{"formula": "ordered AlAs₀.₅Sb₀.₅", "sg": "#156", "xc": "HSE06@PBE", "theoretical smallest direct gap [eV]": 0.928}
{"formula": "Ta₃CN₂", "sg": "#38", "case": "(010) surface plane, d_slab = 13.8 Å", "xc": "DFT (PBE)", "work function [eV]": 4.43}
{"formula": "InGaAlP₃", "sg": "#156", "case": "(112̄0) surface plane, d_slab = 5.9 Å", "xc": "PET-OMat-S (machine-learned potential)", "surface energy [J/m2]": 0.73}
{"formula": "CdZn3S2Se2", "sg": "P3m1", "xc": "r2SCAN meta-GGA", "remark": "doubtful: it includes the strain energy of another functional's geometry", "formation energy [eV/atom]": -0.84}
{"formula": "SrPtAs", "sg": "#194", "case": "(112̄0) surface plane, d_slab = 8.4 Å", "xc": "PET-OMAD-S (machine-learned potential)", "surface energy [J/m2]": 0.98}
{"formula": "MnFe₆", "sg": "#12", "case": "(100) surface plane, d_slab = 8.9 Å", "xc": "DFT (PBEsol)", "remark": "doubtful: it includes the strain energy of another functional's geometry", "surface energy [J/m2]": 3.38}
{"formula": "carbon", "case": "substitutional N atom in a sheet, substitution level 1/32", "xc": "DFT (PBEsol)", "remark": "doubtful", "work function [eV]": 3.47}
{"formula": "Pb₂CGe", "sg": "#160", "case": "(112̄0) surface plane, d_slab = 8.2 Å", "xc": "DFT (PBEsol)", "mean distance to the nearest neighbour [Å]": 2.264, "distance between the film's outermost nuclei [Å]": 6.772, "shortest distance between two atoms [Å]": 1.893}